First-principles data

Formula & Symmetry & Method & Mass per unit volume [g cm⁻³] & Mean nearest-neighbour (NN) spacing [Å] & Lattice parameter a [Å] & Unit-cell parameter c [Å] & Average nearest-neighbor distance at the 3-coordinate Sc site [Å] \\
\hline
Sc2GeC & R3m & DFT-r2SCAN & 4.353 & 2.446 & 3.300 & 21.18 & 2.273 \\